First-principles data

the reaction CH3CO* → CH3C* + O* on Ir(111) by harmonic transition-state theory on rev-vdW-DF2 (remark: this method missed its lab check on barriers) -> log10 k_fwd (s⁻¹) at 200 °C -2.6, log10 k_fwd (s⁻¹) at 300 °C 0.0, log10 k_fwd (s⁻¹) at 400 °C 1.9, lg(k_rev/s⁻¹) at 300 °C, site-normalised, unit coverages -1.4
decomposition of surface-bound MoF₆ to surface-bound MoF₅ and fluorine adatom on Mo(110) by harmonic transition-state theory on rev-vdW-DF2 (remark: this method missed its lab check on barriers; an adsorbed state has a lower form, perhaps behind a barrier; the saddle is mainly another motion than the bond's breaking) -> log10 k_fwd (s⁻¹) at 200 °C 6.2, log10 k_fwd (s⁻¹) at 300 °C 7.4, log10 k_fwd (s⁻¹) at 400 °C 8.3
TaNBr₃* dissociation into TaBr₃* and N* on the N-terminated ε-TaN(10-11) surface by harmonic transition-state theory on rev-vdW-DF2 (remark: this method missed its lab check on barriers; the saddle has no imaginary mode on a rigid slab; the barrier may be too low, as DFT didn't follow the whole path) -> log10 k_fwd (s⁻¹) at 200 °C -5.2, log10 k_fwd (s⁻¹) at 300 °C -2.0, log10 k_fwd (s⁻¹) at 400 °C 0.2, lg(k_rev/s⁻¹) at 300 °C, site-normalised, unit coverages 5.5
dissociation of adsorbed SiF₂CH₃ into adsorbed CH₃ and SiF₂ on the Si-terminated NiSi₂(111) surface by harmonic transition-state theory on RPBE//rev-vdW-DF2 -> log10 k_fwd (s⁻¹) at 200 °C -6.4, log10 k_fwd (s⁻¹) at 300 °C -3.2, log10 k_fwd (s⁻¹) at 400 °C -1.0, lg(k_rev/s⁻¹) at 300 °C, site-normalised, unit coverages -0.4
the reaction cyclo[C(CH)CCCHCH]* → CHCCHCHCC* on Si-terminated IrSi(011) (axes b < a < c) by harmonic transition-state theory on RPBE//rev-vdW-DF2 (remark: the barrier may be too low, as DFT didn't follow the whole path) -> log10 k_fwd (s⁻¹) at 200 °C -4.7, log10 k_fwd (s⁻¹) at 300 °C -1.4, log10 k_fwd (s⁻¹) at 400 °C 0.8, decadic logarithm of the backward rate coefficient in s⁻¹ at 300 °C 9.4
H loss from CHOH* to give COH* and H* on Si-terminated C49-TiSi₂(021) (a axis shortest, b axis longest) by harmonic transition-state theory on RPBE//rev-vdW-DF2 -> log10 k_fwd (s⁻¹) at 200 °C 5.7, log10 k_fwd (s⁻¹) at 300 °C 7.0, log10 k_fwd (s⁻¹) at 400 °C 8.0, lg(k_rev/s⁻¹) at 300 °C, site-normalised, unit coverages 4.0
reaction Ni(cyclo[CCHCHCHCH])(Cp)* → Ni(Cp)* + cyclo[CCHCHCHCH]* on Al/Ni-terminated NiAl(110) by harmonic transition-state theory on r²SCAN+rVV10//rev-vdW-DF2 (remark: the same calculation in rev-vdW-DF2 missed its lab check on barriers; the saddle has no imaginary mode on a rigid slab) -> log10 k_fwd (s⁻¹) at 200 °C 7.0, log10 k_fwd (s⁻¹) at 300 °C 8.0, log10 k_fwd (s⁻¹) at 400 °C 8.7, lg(k_rev/s⁻¹) at 300 °C, site-normalised, unit coverages 7.2
NH* → H* + N* on Al/Sc-terminated Al₃Sc(111) by harmonic transition-state theory on RPBE//rev-vdW-DF2 -> log10 k_fwd (s⁻¹) at 200 °C -4.3, log10 k_fwd (s⁻¹) at 300 °C -1.3, log10 k_fwd (s⁻¹) at 400 °C 0.9, lg(k_rev/s⁻¹) at 300 °C, site-normalised, unit coverages 2.3
surface reaction CH₂C(C)CH(ads) → CH₂CC(ads) + CH(ads) on CN-covered Ru(0001) (3.9 CN per nm²), surface cell area 1.02 nm² by harmonic transition-state theory on rev-vdW-DF2 (remark: this method missed its lab check on clean surfaces' barriers) -> log10 k_fwd (s⁻¹) at 200 °C 6.4, log10 k_fwd (s⁻¹) at 300 °C 7.7, log10 k_fwd (s⁻¹) at 400 °C 8.6
elementary step AlF₂* + * → AlF* + F* on Al₃Ta(110) with Al termination by harmonic transition-state theory on optB88-vdW//rev-vdW-DF2 (remark: the same calculation in rev-vdW-DF2 missed its lab check on barriers) -> log10 k_fwd (s⁻¹) at 200 °C 6.1, log10 k_fwd (s⁻¹) at 300 °C 7.3, log10 k_fwd (s⁻¹) at 400 °C 8.2, lg(k_rev/s⁻¹) at 300 °C, site-normalised, unit coverages 12.8
the reaction CH2CHO* → CHCHO* + H* on W(110) by harmonic transition-state theory on rev-vdW-DF2 (remark: this method missed its lab check on barriers) -> log10 k_fwd (s⁻¹) at 200 °C 9.7, log10 k_fwd (s⁻¹) at 300 °C 10.3, log10 k_fwd (s⁻¹) at 400 °C 10.7, lg(k_rev/s⁻¹) at 300 °C, site-normalised, unit coverages 4.5
elementary step CH₃CCHC* + * → CH₂CCHC* + H* on θ-CuAl₂(001) with Al termination by harmonic transition-state theory on optB88-vdW//rev-vdW-DF2 (remark: the same calculation in rev-vdW-DF2 missed its lab check on barriers; the surface itself rearranges) -> log10 k_fwd (s⁻¹) at 200 °C 3.0, log10 k_fwd (s⁻¹) at 300 °C 4.6, log10 k_fwd (s⁻¹) at 400 °C 5.7, lg(k_rev/s⁻¹) at 300 °C, site-normalised, unit coverages 8.9
the reaction cyclo[C(CHCH)CHCHCHCH]* + O* → cyclo[C(CHC)CHCHCHCH]* + OH* on Ni(111) by harmonic transition-state theory on optB88-vdW//rev-vdW-DF2 (remark: the same calculation in rev-vdW-DF2 missed its lab check on barriers) -> base-10 logarithm of the per-site forward rate constant in s⁻¹ at 200 °C and unit coverages 0.4, base-10 logarithm of the per-site forward rate constant in s⁻¹ at 300 °C and unit coverages 2.7, base-10 logarithm of the per-site forward rate constant in s⁻¹ at 400 °C and unit coverages 4.3, lg(k_rev/s⁻¹) at 300 °C, site-normalised, unit coverages 4.1
the reaction Mo((CH3)3CN)(N(CH3)2)2* → Mo(N(CH3)2)2* + (CH3)3CN* on Si-terminated hexagonal MoSi2(10-11) by harmonic transition-state theory on optB88-vdW//rev-vdW-DF2 (remark: the same calculation in rev-vdW-DF2 missed its lab check on barriers; the saddle has no imaginary mode on a rigid slab) -> log10 k_fwd (s⁻¹) at 200 °C 8.9, log10 k_fwd (s⁻¹) at 300 °C 9.6, log10 k_fwd (s⁻¹) at 400 °C 10.1, lg(k_rev/s⁻¹) at 300 °C, site-normalised, unit coverages 1.0
reaction RhCl(CO)₂* + H* → Rh(CO)₂* + HCl* on Rh(111) precovered with 11.9 H per nm², surface cell area 1.01 nm² by harmonic transition-state theory on r²SCAN+rVV10//rev-vdW-DF2 (remark: the same calculation in rev-vdW-DF2 missed its lab check on clean surfaces' barriers; no saddle was found on the path; the slab's lower magnetic state isn't used; may be too fast, as any rise to the separated fragments isn't counted) -> base-10 logarithm of the per-site forward rate constant in s⁻¹ at 200 °C and unit coverages -2.2, base-10 logarithm of the per-site forward rate constant in s⁻¹ at 300 °C and unit coverages 1.1, base-10 logarithm of the per-site forward rate constant in s⁻¹ at 400 °C and unit coverages 3.4
reaction Ru(tmm)(CO)* → Ru(tmm)* + CO* on Ru/Si-terminated CsCl-type RuSi(110), tmm: trimethylenemethane by harmonic transition-state theory on rev-vdW-DF2 (remark: this method missed its lab check on barriers) -> log10 k_fwd (s⁻¹) at 200 °C 6.7, log10 k_fwd (s⁻¹) at 300 °C 7.8, log10 k_fwd (s⁻¹) at 400 °C 8.6, lg(k_rev/s⁻¹) at 300 °C, site-normalised, unit coverages 10.5
reaction Al(acac)(CH3)* → Al(acac)* + CH3* on Al-terminated RuAl(100), acac: acetylacetonate by harmonic transition-state theory on rev-vdW-DF2 (remark: this method missed its lab check on barriers) -> log10 k_fwd (s⁻¹) at 200 °C -4.3, log10 k_fwd (s⁻¹) at 300 °C -1.4, log10 k_fwd (s⁻¹) at 400 °C 0.8, lg(k_rev/s⁻¹) at 300 °C, site-normalised, unit coverages 4.3
reaction Co(Me-amd)* → Co* + Me-amd* on Co/Si-terminated CoSi(100), Me-amd: N,N'-dimethylacetamidinate by harmonic transition-state theory on optB88-vdW//rev-vdW-DF2 (remark: the same calculation in rev-vdW-DF2 missed its lab check on barriers) -> log10 k_fwd (s⁻¹) at 200 °C 6.5, log10 k_fwd (s⁻¹) at 300 °C 7.7, log10 k_fwd (s⁻¹) at 400 °C 8.4, lg(k_rev/s⁻¹) at 300 °C, site-normalised, unit coverages 10.0
the reaction MoO2(NH2)Br* → MoO2(HBr)(NH)* on Mo/N-terminated β-Mo2N(001) by harmonic transition-state theory on rev-vdW-DF2 (remark: this method missed its lab check on barriers; the program warned about an electronic state; only an estimate, as no saddle converged) -> log10 k_fwd (s⁻¹) at 200 °C -13.5, log10 k_fwd (s⁻¹) at 300 °C -8.4, log10 k_fwd (s⁻¹) at 400 °C -4.9, decadic logarithm of the backward rate coefficient in s⁻¹ at 300 °C 13.1
reaction Rh(Me-amd)(CO)2* → Rh(Me-amd)(CO)* + CO* on Al/Rh-terminated RhAl(110), Me-amd: N,N'-dimethylacetamidinate by harmonic transition-state theory on optB88-vdW//rev-vdW-DF2 (remark: the same calculation in rev-vdW-DF2 missed its lab check on barriers) -> log10 k_fwd (s⁻¹) at 200 °C 8.0, log10 k_fwd (s⁻¹) at 300 °C 9.0, log10 k_fwd (s⁻¹) at 400 °C 9.7, lg(k_rev/s⁻¹) at 300 °C, site-normalised, unit coverages 3.1, log10 of the fraction of gas-phase collisions with the surface that lead to reaction at 300 °C 0.0
elementary step CH₃CH₂CH₂C* + * → CH₃CH₂CHC* + H* on Al₃Ti(110) with Al termination by harmonic transition-state theory on RPBE//rev-vdW-DF2 -> log10 k_fwd (s⁻¹) at 200 °C 6.2, log10 k_fwd (s⁻¹) at 300 °C 7.3, log10 k_fwd (s⁻¹) at 400 °C 8.2, lg(k_rev/s⁻¹) at 300 °C, site-normalised, unit coverages 10.3
elementary step (CH₃)₃CN* + * → CH₃C(CH₂)(CH₃)N* + H* on Mo₅Si₃(110) with Si termination by harmonic transition-state theory on optB88-vdW//rev-vdW-DF2 (remark: the same calculation in rev-vdW-DF2 missed its lab check on barriers; the barrier may be too low, as DFT didn't follow the whole path) -> log10 k_fwd (s⁻¹) at 200 °C -4.3, log10 k_fwd (s⁻¹) at 300 °C -1.4, log10 k_fwd (s⁻¹) at 400 °C 0.6, lg(k_rev/s⁻¹) at 300 °C, site-normalised, unit coverages -1.0
loss of one H atom from adsorbed CH₂CCHCCH₂ to the Ni/Si-terminated NiSi(111) surface, leaving CH₂CCHCCH* and H* by harmonic transition-state theory on optB88-vdW//rev-vdW-DF2 (remark: the same calculation in rev-vdW-DF2 missed its lab check on barriers; the surface itself rearranges) -> log10 k_fwd (s⁻¹) at 200 °C 0.3, log10 k_fwd (s⁻¹) at 300 °C 2.5, log10 k_fwd (s⁻¹) at 400 °C 4.1, lg(k_rev/s⁻¹) at 300 °C, site-normalised, unit coverages -0.8
elementary step SiHI* → SiI* + H* on the Ni-terminated (100) surface of δ-Ni₂Si (axes b < a < c) by harmonic transition-state theory on RPBE//rev-vdW-DF2 -> log10 k_fwd (s⁻¹) at 200 °C 10.9, log10 k_fwd (s⁻¹) at 300 °C 11.3, log10 k_fwd (s⁻¹) at 400 °C 11.6